RbBiO₂ [C2/c] by GGA-PBE → calculated band gap E_g 2.2 eV
Cr₃Mo₃CN₅ [P3m1] by MACE-MPA-0 (machine-learned potential) → lowest optical phonon frequency at Γ (imaginary shown as negative) -120.8 cm⁻¹
MoS2, sheet, +2% biaxial strain in its plane by LAK (remark: doubtful: the differences between the cells may be largely numerical noise or rounding; without LO-TO splitting) → highest phonon wavenumber at q = 0 (without LO–TO splitting) 454 cm⁻¹
CuGaBr4, sheet, +4% biaxial strain in its plane by HSE → EA 4.5 eV